* Al2O3 (space group R3m): PBE relative energy E_rel (reference: Pna21 structure) 74.18 meV per atom